First-principles data

Compound; Case; Method; Remark; Result
CH3-functionalized a-SiO2 with 4.1 Si-CH3 sites per nm²; "surface C atom (bonded to 4 H; 2.3 Å below the adsorbate-free surface's top heavy atom) beside reacted atomic H (turned into CH4 (with CH3 from the slab, with no bond to the surface)), adsorbed at an areal density of 0.69/nm²"; PBEsol ΔSCF on r2SCAN+rVV10 geometries; "its lab check passed, but had no case like this; one small patch, and a learned potential made the glass; other products may be lower"; binding energy Eb of the carbon 1s level with respect to the vacuum level of the surface without adsorbates (calibrated to one measured line) 288.94 eV
0.25 ML O(hcp)/Ru(0001)-(2×2); C atom (bonded to H and 2 C) of intact adsorbed acetylacetone (enol), adsorbed at an areal density of 0.99/nm²; RPBE ΔSCF on r2SCAN+rVV10 geometries; its lab check passed, but had no case like this; C 1s core-level binding energy relative to EF (calibrated against one experimental peak) 284.27 eV
bare Mo(110); C atom (bonded to H and 2 N) of intact adsorbed 1,2,4-triazole, coverage 0.89 per nm²; r2SCAN ΔSCF on r2SCAN+rVV10 geometries; its lab check passed, but had no case like this; C 1s core-level binding energy relative to EF (calibrated against one experimental peak) 285.77 eV
amorphous HfO2 bearing 6.7 OH groups per square nanometer; C atom (bonded to 2 H, C and S) of intact adsorbed HexSH, adsorbed at an areal density of 0.84/nm²; HSE06 ΔSCF on r2SCAN+rVV10 geometries; "its lab check passed, but had no case like this; one small patch, and a learned potential made the glass"; binding energy Eb of the carbon 1s level with respect to the vacuum level of the surface without adsorbates (calibrated to one measured line) 290.19 eV